Pd3Sb2 (space group Ibam), (010) face, d_slab = 21.7 Å / DFT-HSE06 / average DOS within approximately ±0.2 eV of the Fermi level: 0.306 states/eV per atom
La4Sn2O (space group I4/mmm), (100) surface, 7.2 Å film / r2SCAN+D3(BJ)-ATM / average DOS within approximately ±0.2 eV of the Fermi level: 1.142 states/eV per atom
BaZn2AlGe (space group I4mm), (100) surface, 6.7 Å film / DFT-HSE06 / average DOS within approximately ±0.2 eV of the Fermi level: 0.319 states/eV per atom
FeCo4Ni4 (space group I4/mmm), (001) surface, 6.9 Å film / DFT-PBEsol / average DOS within approximately ±0.2 eV of the Fermi level: 1.315 states/eV per atom / electron spin polarization in an energy window around E_F: -72.79 % / maximum atom-resolved spin moment: 2.947 μB
TiCo (space group Pnma), (100) surface, 7.8 Å film / r2SCAN+rVV10 / average DOS within approximately ±0.2 eV of the Fermi level: 0.837 states/eV per atom
Al3Ti2 (space group P4/m), (110) face, d_slab = 13.3 Å / DFT-HSE06 / average DOS within approximately ±0.2 eV of the Fermi level: 0.547 states/eV per atom
Cu5Pt4 (space group I4/mmm), (001) face, d_slab = 3.8 Å / DFT-r2SCAN / average DOS within approximately ±0.2 eV of the Fermi level: 0.896 states/eV per atom
Mo4Zr (space group I4/m), (100) face, d_slab = 14.3 Å / DFT-HSE06 / average DOS within approximately ±0.2 eV of the Fermi level: 0.619 states/eV per atom
SrPtIn (space group P213), (001) surface, 3.5 Å film / DFT (LDA) / average DOS within approximately ±0.2 eV of the Fermi level: 0.899 states/eV per atom
Zn4Ba3Ge2 (space group C2/m), (010) face, d_slab = 8.8 Å / DFT-r2SCAN / average DOS within approximately ±0.2 eV of the Fermi level: 0.606 states/eV per atom
Al3Pt2Rh (space group P4/mmm) / optB88-vdW / average DOS within approximately ±0.2 eV of the Fermi level: 0.385 states/eV per atom
Ni2SrSi2N (space group I4/mmm) / DFT-PBEsol / average DOS within approximately ±0.2 eV of the Fermi level: 0.327 states/eV per atom / arithmetic mean of the Voigt and Reuss shear moduli: 59.00 GPa / Young's modulus (Voigt–Reuss–Hill average): 154.7 GPa / elastic stiffness constant C11: 170.7 GPa / elastic stiffness constant C12: 95.36 GPa / elastic stiffness constant C13: 110.9 GPa
Fe4Co3PtNi2 (space group Amm2), (010) surface, 3.6 Å film / HISS / average DOS within approximately ±0.2 eV of the Fermi level: 0.145 states/eV per atom / electron spin polarization in an energy window around E_F: 43.57 % / maximum atom-resolved spin moment: 3.370 μB
Ga2AgLa8 (space group C2/m), (100) face, d_slab = 18.1 Å / vdW-DF2 / average DOS within approximately ±0.2 eV of the Fermi level: 1.315 states/eV per atom
MoTi2HfN4 (space group P-3m1), (11-20) face, d_slab = 7.3 Å / HISS / average DOS within approximately ±0.2 eV of the Fermi level: 0.329 states/eV per atom
NiYGe2 (space group Cmcm), (100) face, d_slab = 10.1 Å / DFT-PBEsol / average DOS within approximately ±0.2 eV of the Fermi level: 0.574 states/eV per atom